| Crystal | Space group | Case | Theory | Plasma energy of the free electrons [eV] |
|---|---|---|---|---|
| Ca₂Al₃Zr₁₄N₁₉ (calcium aluminum zirconium nitride) | P3m1 | - | r2SCAN, from the optical spectrum | 5.00 |
| Sr3FeVReO9 | P3m1 | - | r2SCAN, from the optical spectrum | 1.53 |
| Li₃BC₂ | P-3m1 | - | r2SCAN, from the optical spectrum | 4.09 |
| CaY5P2S4 | P-3m1 | - | r2SCAN, from the optical spectrum | 4.20 |
| Li-Sr-Ni-Bi compound Li₃SrNiBi₅ | C2/m | - | r2SCAN, from the optical spectrum | 6.34 |
| BaSeF | C2/m | - | r2SCAN, from the optical spectrum | 2.76 |
| MgHf₂N₃ (magnesium hafnium nitride) | Pnma | - | r2SCAN, from the optical spectrum | 5.03 |
| TlCu4S3 | P4/mmm | - | r2SCAN, from the optical spectrum | 2.22 |
| Zr₃C₂Cl₂ | P6₃mc | - | r2SCAN, from the optical spectrum | 3.53 |
| PrNdTe2 | P4/mmm | - | r2SCAN+rVV10, from the optical spectrum | 5.79 |
| Ba₃ScTe₅ (barium scandium telluride) | P6₃/mcm | - | r2SCAN+rVV10, from the optical spectrum | 2.64 |
| Zr₂PTe₂ | R-3m | - | r2SCAN+D4, from the optical spectrum | 3.57 |
| LuSc₆Se₈ (lutetium scandium selenide) | Fm-3m | - | r2SCAN, from the optical spectrum | 4.23 |
| Ti-Ta-Re compound TiTaRe₂ | Fm-3m | - | r2SCAN, from the optical spectrum | 6.78 |
| CuMg₂Se₆ (copper magnesium selenide) | P2₁/c | - | r2SCAN+rVV10, from the optical spectrum | 1.94 |
| (NH₄)₄NbW₃O₁₂ | I-4m2 | - | r2SCAN, from the optical spectrum | 4.55 |
| CaNdO₂ (calcium neodymium oxide) | I4₁/amd | - | r2SCAN, from the optical spectrum | 5.17 |
| ScTi₂N₃ (scandium titanium nitride) | P-3m1 | - | r2SCAN, from the optical spectrum | 5.11 |
| Cu₃₇Ga₉Si₆ (copper gallium silicide) | R3m | - | r2SCAN, from the optical spectrum | 3.33 |
| ordered Hf₀.₅Ti₀.₅Nb₂S₉ | Pm | - | r2SCAN, from the optical spectrum | 4.52 |
| Mg-Zr-Ni compound MgZr₃Ni₈ | R3m | - | r2SCAN, from the optical spectrum | 2.26 |
| LiCuMo₂N₄ (lithium copper molybdenum nitride) | R3m | - | r2SCAN+rVV10, from the optical spectrum | 2.93 |
| Zr₃Al₂SiC₅ | P6₃mc | - | r2SCAN+rVV10, from the optical spectrum | 3.15 |
| NaLi₂Ti₄O₈ (sodium lithium titanium oxide) | P-4m2 | wavelength: 555, thickness: 200 | r2SCAN, from the optical spectrum | 2.45 |
| Zr₂CN | P6₃/mmc | - | r2SCAN, from the optical spectrum | 4.97 |
| Pr₂AlGe₄ (praseodymium aluminum germanide) | Pnma | wavelength: 633, thickness: 10 | PBEsol, from the optical spectrum | 4.19 |
| Pr-Cd-Sn compound Pr₂CdSn₄ | Pnma | - | r2SCAN, from the optical spectrum | 2.54 |
| In2O2F | Ibca | - | r2SCAN+rVV10, from the optical spectrum | 2.91 |
| Ba₂NbO₄ (barium niobium oxide) | I4/mmm | - | r2SCAN, from the optical spectrum | 2.76 |
| CaN₄ (calcium nitride) | I4/mmm | wavelength: 633, thickness: 10 | r2SCAN, from the optical spectrum | 4.05 |
| Sc5CN4 | I4/m | wavelength: 633, thickness: 10 | r2SCAN, from the optical spectrum | 3.36 |
| LiTaO₂ (lithium tantalum oxide) | R-3m | - | r2SCAN+rVV10, from the optical spectrum | 4.84 |